DFT results

formula, space group, case, method, remark, result
Cl impurity at the Sigma 11 (113) symmetric tilt boundary about [1-10] in fcc Ag, -, "solute at the most compressed Ag site of the GB, 1 atom per 0.70 nm²", r²SCAN, this method missed its lab check, "ΔE_seg (bulk Ag substitutional reference, negative = exothermic segregation) 0.06 eV"
SnCl4 adsorbed on bare monoclinic ZrO2(-111), -, "coverage 0.75 per nm², intact", r²SCAN+rVV10, not checked against measurements, "E_slab+ads − E_slab − E_ads,free -2.76 eV"
α-aluminum oxide, R-3c, "Ge_Al center, net spin moment: 0 μB for charge +1, 1 μB for charge 0", DD-r²SCAN, "one charge is never the lowest (negative U); such barriers missed their lab check, and real ones can be far lower", "activation barrier for capture of an electron at charge +1, Marcus model 0.05 eV"
"hydroxylated monoclinic HfO2(-111), with 2.3 terminal OH, 2.3 bridging OH and 2.3 H2O per nm²", -, "reaction O-H* + HfCl4 → O-HfCl3* + HCl (first ligand exchange), 1.31 nm² cell", HSE06-D3(BJ)//r²SCAN+rVV10, not checked against measurements; other bonds change too, "reaction energy after byproduct desorption, relative to the separated reactants -1.56 eV"
SnS-type Janus monolayer Ge2STe having Ge–S atoms on the top face and Ge–Te atoms on the bottom face, -, "polar displacement along the zigzag axis, polar-form lattice", DFT-LDA, "not checked against measurements; the gap closes away from the polar form, so it's sensitive to the k-mesh", energy referenced to the polar state 92.03 meV per 4-atom cell
amorphous indium gallium zinc oxide with an atomic ratio of In:Ga:Zn = 4:1:1, -, "O atom (neighbours Ga at 1.90 Å (which has 5 O), Zn at 2.05 Å (4 O), Zn at 2.06 Å (4 O), In at 2.16 Å (7 O)), non-defective cell, melt-quench realization 6, spectrum broadened by 1 eV, photon energies calibrated using the experimental ZnO peak", LAK with a full core hole on r²SCAN geometries, not checked against measurements; a learned potential made the glass, "maximum cross-section σ_max of the 1st of 5 O K-edge absorption peaks 1.03 Mb; σ_peak (O K-edge, 2nd of 5 peaks) 0.91 Mb; absolute height of the 3rd of 5 oxygen K-edge absorption peaks 0.68 Mb; O K-edge absorption cross section at the 4th of 5 peaks 0.55 Mb; O K-edge absorption cross section at the 5th of 5 peaks 0.42 Mb"
"gallium zinc oxide (amorphous, 1 Ga per 2 Zn)", -, "Zn atom (bonded to 4 O at 1.91 to 2.10 Å), non-defective cell, melt-quench realization 4", r²SCAN, such values missed their lab check; a learned potential made the glass, ⁶⁷Zn C_Q 34.1 MHz; EFG asymmetry parameter η 0.41
saddle point for the gas-phase WO2Cl2 + PH3 → WO2(PH2)Cl + HCl protonolysis reaction, -, singlet PES, ωB97X-D3(BJ), -, imaginary frequency magnitude 735 cm⁻¹; Hirshfeld group charge Q of the atoms originating from the first reactant -0.16 e
Mn diffusion along the Σ5 (001) twist grain boundary in fcc Cu, -, -, GGA-PBEsol, the same calculation in r2SCAN missed its lab check, "[310] diffusion activation energy, migration plus any defect formation 1.01 eV"
interstitial O near the interface of HfO2/SiO2 on Si0.75Ge0.25(001) strained to Si, -, "0.9 Å into the amorphous SiO2 from interface 1, the upper (001) face of Si0.75Ge0.25 against SiO2, bonded to 2 Si at charge 0, bonded to 2 Si at charge -2", TASK, one site in one model; its rebonding leaves an atom further out short of a bond; the defect moves or rebonds away from this site; not converged with the cell's size; its depth differs with its charge; the same calculation in HSE06 missed its lab check, U_eff (q = -1) -2.35 eV
a single Pt adatom on Mo(110) under 3% of biaxial compression, -, -, r²SCAN+rVV10, -, "nearest Mo neighbor distance at the minimum-energy binding site 2.51 Å; vertical adatom height in the most favourable adsorption site, referenced to the clean surface's outermost atom 1.95 Å; q_Bader at the most stable adsorption site -0.77 e; adatom spin moment magnitude (Hirshfeld) at the preferred adsorption site 0.00 μB"
H elimination from adsorbed SiHCl3 to adsorbed SiCl3 on Si-terminated CoSi2(111) carrying 3.4 EtCp/nm², -, surface cell area 1.49 nm², RPBE//rev-vdW-DF2, "the layer has a lower arrangement that the search missed; the barrier may be too high, as the path starts above the reactants' lowest state; the layer rearranges into a higher form than its reference, and a lower one may exist; the barrier may be too low, as DFT didn't follow the whole path", ETS − E(gas-phase reactant) 3.28 eV
heavily Si-doped GaAlAs2 (P-4m2) with 3.12% substitution on the Ga sublattice (3.4×10²⁰ cm⁻³), -, "ordered alloy, neutral dopants in a periodic supercell, undoped r2SCAN lattice parameters, without SOC", r²SCAN, not checked against measurements; the sampled k-points may miss some valleys, electron Fermi energy (EF − Ec) with the donors replaced by host atoms and their electrons compensated by jellium 0.355 eV
"gallium zinc oxide (amorphous, 2 Ga per 1 Zn)", -, "Ga atom (bonded to 4 O at 1.82 to 1.90 Å) (the higher in coupling of 2 such), non-defective cell, melt-quench realization 4", HSE06 on r²SCAN geometries, such values missed their lab check; a learned potential made the glass, NQCC C_Q for Ga-71 -16.8 MHz
P6_3mc AlN with a substitutional C_Al concentration of 6.7×10²⁰ cm⁻³ (1.39% of Al sites), -, "periodic charge-neutral dopants, lattice of the undoped crystal from r2SCAN, site point group m, no spin-orbit coupling", LAK on r²SCAN geometries, "not checked against measurements; another form is close in energy, and other methods may prefer it", calculated average energy above EV of the second-lowest minority-spin defect band in the gap 5.19 eV; calculated bottom of the second-lowest minority-spin impurity band in the gap above the valence band edge 5.09 eV; calculated top edge of the second-lowest spin-minority impurity band in the band gap relative to the valence band maximum 5.23 eV; filling of the second-lowest minority-spin impurity band in the gap 0.0 %; localization on C of the next-to-lowest minority-spin impurity band in the gap 48 %; 2nd-lowest minority-spin in-gap IB weight on C's neighbors 10 %
rutile GeO2, P42/mnm, "Cu on Ge's site, charge -2, spin 1/2, about C2h symmetry, nucleus: Cu with 6 O at 1.95 to 2.05 Å, part of the defect and with the most spin", PBEsol on HSE06 geometries, -, N↑ − N↓ in the atom's Voronoi cell 0.704 electrons